First-principles data

NaBrF2 (space group P63/mmc), Te substituting for Br, 1 in 8 by Hartree-Fock (remark: doubtful: the cell's symmetry or starting geometry may have kept it from a lower structure) → total magnetic moment per cell 1 Bohr magnetons
dolomite-type CaCoC2O6, S_O defect, substitution level 1/24 by r2SCAN+rVV10 → total magnetic moment per cell 12 Bohr magnetons, largest atomic spin magnetic moment 2.681 Bohr magnetons